Calculated properties

W5RuIr4 (space group P4/mmm)
functional: PBEsol
remark: without LO-TO splitting
maximum zone-center phonon frequency (no LO-TO splitting): 215 cm⁻¹

V2Pt9Au (space group P4/mmm), neutral Pt vacancy (site 3 of 4), 24-atom cell, from the pure elements
functional: PBEsol
ΔEf: 1.88 eV

SnGe4Si7 (space group Cm), Al substituting for Ge (site 3 of 4), 1 in 12
functional: r2SCAN
a-axis lattice constant: 14.75 Å
cell parameter along the b axis: 3.938 Å
lattice constant c: 9.481 Å
mean dopant–neighbour distance over the 4 closest atoms: 2.429 Å
atomic volume change ΔΩ/Ω0: 0.374 %

NaGaTe2 (space group C2/m, monoclinic)
functional: OFR2
D(E) averaged from about 0.4 eV below to about 0.4 eV above EF: 0.368 states/eV per atom

Pd4Au5, (100) slab, parent-cubic {110} orientation, thickness of about 8 Å, with replacement of the outermost gold by copper
functional: r2SCAN
work function Φ: 4.71 eV

Sc2IrAl (space group P4/mmm), neutral Al vacancy, 32-atom cell, from the pure elements
functional: PBEsol
ΔEf: 1.68 eV

Ga2Al3BAs6 (space group Pm, monoclinic), neutral vacant Ga site (Va_Ga) (site 1 of 2), supercell of 24 atoms
functional: HSE06
calculated HOMO-LUMO gap: 0.000 eV

Sn2Te3 (space group R-3m), Br substituting for Te (3-fold site), 1 in 21
functional: HISS
D(E) averaged from about 0.4 eV below to about 0.4 eV above EF: 0.386 states/eV per atom

SrAu3Sn3 (space group Pmmn, orthorhombic)
functional: SevenNet-0 (machine-learned potential)
remark: doubtful: it relaxed to a cell whose proportions differ from the given one's by over 8%
K0: 56 GPa

D022 TaAl3 (space group I4/mmm), Pd substituting for Al (site 2 of 2), 1 in 27
functional: HSE06
D(E) averaged from about 0.4 eV below to about 0.4 eV above EF: 0.221 states/eV per atom

pyrite cobalt disulphide
functional: PBEsol
D(E) averaged from about 0.4 eV below to about 0.4 eV above EF: 0.604 states/eV per atom
spin polarization P close to the Fermi level: 16.28 %
largest atomic spin magnetic moment: 0.718 μ_B
observed: ordered moment 0.9 μB (pyrite type, for Co, neutron diffraction and NMR)

Nb2O5 (diniobium pentoxide) (space group Pmmn, orthorhombic)
functional: rVV10
directional harmonic mean hole mass ⟨1/mh*⟩⁻¹: 2.217 m_0

CsCaMnCl6 (space group C2, monoclinic), substitutional I impurity at the Cl site (I_Cl) (site 1 of 3), 1/18 substitution
functional: evGW@r2SCAN
remark: doubtful
calculated widest DOS gap near the Fermi level EF: 4.081 eV

MgCu2V2O8 (space group C2/m, monoclinic), substitutional Nb impurity at the vanadium site (Nb_V), 1/4 substitution
functional: PBEsol
remark: not the ground state
a-axis lattice constant: 10.12 Å
cell parameter along the b axis: 5.739 Å
lattice constant c: 6.091 Å
mean dopant–neighbour distance over the 4 closest atoms: 1.910 Å
atomic volume change ΔΩ/Ω0: 1.775 %

V3W5 (space group P4/mmm, tetragonal), neutral vacant W site (Va_W) (next to 5 V and 9 W), supercell of 32 atoms
functional: r2SCAN+D3(BJ)
D(E) averaged from about 0.4 eV below to about 0.4 eV above EF: 0.705 states/eV per atom

Pb8S3Se3Te2 (space group Pm, monoclinic), substitutional In impurity at the Pb site (In_Pb) (site 1 of 8), 1/16 substitution
functional: HSE06
substitutional energy: 0.71 eV

Ba3ZrTi2O9 (space group Amm2), neutral O vacancy (next to 2 Ti), 30-atom cell
functional: r2SCAN+rVV10
calculated widest DOS gap near the Fermi level EF: 2.508 eV
calculated HOMO-LUMO gap: 0.000 eV

Ti4Co3 (space group R-3, rhombohedral), substitutional Sc impurity at the Ti site (Sc_Ti) (next to 7 Co and 7 Ti), 1/16 substitution
functional: r2SCAN
D(E) averaged from about 0.4 eV below to about 0.4 eV above EF: 0.756 states/eV per atom
spin polarization P close to the Fermi level: 36.75 %
total magnetization of the cell: 14.22 μ_B
largest atomic spin magnetic moment: 1.337 μ_B

Hg2PCl2 (space group C2/m, monoclinic), substitutional Cu impurity at the Hg site (Cu_Hg) (next to 1 Cl and 1 P), 1/12 substitution
functional: PBEsol
total magnetization of the cell: 1 μ_B
largest atomic spin magnetic moment: 0.378 μ_B

Cs2PoI6 (space group Fm-3m), (111) surface, 6.8 Å film
functional: r2SCAN
ionization potential: 6.16 eV

Ta2Ru (space group P4/mmm, tetragonal)
functional: PET-OMAD-S (machine-learned potential)
E_f: -0.26 eV per atom

Sc5AsSe5 (space group C2/m), (100) surface, 5.7 Å film
functional: r2SCAN
D(E) averaged from about 0.2 eV below to about 0.2 eV above EF: 0.413 states/eV per atom

HfTiCu (space group P4/nmm, tetragonal), (110) surface, 6.5-Å-thick slab
functional: PBEsol
work function Φ: 4.02 eV

YPt2Ge2 (space group P4/nmm, tetragonal), neutral vacant Ge site (Va_Ge) (5-fold site), 30-atom cell, μi = μi(pure element)
functional: PBEsol
ΔEf: 2.23 eV